| formula | space group | system | functional | result |
|---|---|---|---|---|
| Zn2Na2O3 | P43212, No. 96 | - | r2SCAN meta-GGA | E_form -1.6 eV/atom |
| TiW2Re | Immm | - | r2SCAN meta-GGA | bulk modulus B 277 GPa |
| Hf2GaSb3 | P-4m2 | - | the Boltzmann equation for a metal (on r2SCAN's electron-phonon coupling, with PBEsol's spin-orbit correction) | electronic mean free path ℓ at T = 300 K 6.9 nm; phonon-limited electrical resistivity at 300 K 37.07 μΩ·cm; 300 K resistivity of 8-nm-wide square nanowires from r2SCAN, corrected for spin-orbit interaction where applicable 49.5 μΩ·cm; Drude relaxation time at 300 K (r2SCAN, with any spin-orbit correction) 8.6 fs; resistivity anisotropy ρ_max/ρ_min (r2SCAN, with any spin-orbit correction) 4.50; ρph(300 K) along the best-conducting direction (r2SCAN, SOC-corrected where applicable) 27.46 μΩ·cm |
| AlMg2CuSe4 | I-4, No. 82 | - | r2SCAN meta-GGA | volumetric mass density 3.97 g/cm³; formation energy with respect to competing phases 15 meV per atom; E_coh per atom 3.73 eV/atom |
| Sn2Ni5Li5O12 | C2, No. 5 | - | r2SCAN+U, with HSE06's ε∞ | total (electronic + ionic) dielectric constant 14 |
| BiSr2RbO5 | P21/c, No. 14 | - | r2SCAN+rVV10 | band strength A of the most intense infrared absorption 526 km/mol per formula unit; volume-normalized sum of all IR mode intensities 29.73 km/mol per Å³; relative contribution of the strongest band to the total infrared intensity 11 %; highest zone-centre vibrational wavenumber excluding the longitudinal-optical (LO) shift 572 cm-1 |
| ZrGeTe4 | Cmc21 | (010) surface | r2SCAN+rVV10 | ionization potential (IP) 4.9 eV |
| GaInCu2S4 | I-4, No. 82 | (102) face | r2SCAN meta-GGA | surface formation energy 0.6 J/m^2 |
| defect chalcopyrite Al2CdTe4 | - | - | HSE06+D3 | calculated band-gap energy 2.5 eV |
| TiTl2S4 | Pbca, No. 61 | - | r2SCAN meta-GGA | bulk modulus B 26 GPa |
| Al3Ir | P63/mmc, No. 194 | (21-30) face | r2SCAN meta-GGA | E_vac − EF 4.4 eV |
| Cd2MgTe3 | Imm2, No. 44 | (010) face | r2SCAN+rVV10 | ionization potential (IP) 5.8 eV |